First-principles data

crystal & space group & system & theory & remark & result \\
\hline
Hf2Ta2TeSe & Imma, orthorhombic & - & r²SCAN-L & - & computed bandgap energy 0.0 eV \\
La4AgZn3 & P4/mmm, tetragonal & Y dopant on a La site (next to 4 Ag, 6 La and 4 Zn), 1 in 16 & r²SCAN+SOC & - & mean density of states in a window of roughly ±0.4 eV centred on EF 0.903 states/eV per atom \\
Ir2CuAl4 & R-3m & (0001) surface, 13.3 Å film & LDA & doubtful: the k-mesh, or the interpolation on it, may be too coarse & mean density of states in a window of roughly ±0.2 eV centred on EF 0.272 states/eV per atom \\
CuPb2 & Fm-3m, cubic & - & PET-OMat-S (machine-learned potential) & - & polycrystalline longitudinal elastic wave velocity vl 2.344 km/s; S-wave velocity of the polycrystalline material 1.061 km/s; ΘD (elastic) 120.3 K \\
MgCdZn2Te4 & P3m1, trigonal & (11-20) surface, 6.6 Å film & HISS & - & computed direct gap Eg,dir 3.296 eV \\
Cu6InO8Cl & Fm-3m, cubic & neutral interstitial B atom, 32-atom cell, from the pure elements & HSE06 & doubtful: it includes the strain energy of another functional's geometry & E_f -3.7 eV \\
GaAl2As3 & P63mc, hexagonal & (10-10) surface, 10.4 Å film & HSEsol & - & valence band maximum below the vacuum level 5.7 eV \\
1T''-vanadium ditelluride & C2/m, monoclinic & - & r²SCAN+D3(BJ) & - & volume per atom 24 Å³/atom \\